First-principles data

With HSE06, we obtain for O-deficient site (V_O) with added N close to the a-SiO2/a-InGaZnO4 interface (2.2 Å into the amorphous InGaZnO4 from interface 2) (remark: one site in one model) a net magnetic moment (spin only) in charge state 0 of 1 Bohr magnetons, a minimum bond length at the N atom (N–Ga bond), charge state 0 of 1.869 Å, a partial charge of the nitrogen atom from intrinsic atomic orbitals, charge state 0 of -1.01 e and a peak single-atom spin from Hirshfeld population analysis, on N, in the 0 charge state of 0.80 Bohr magnetons.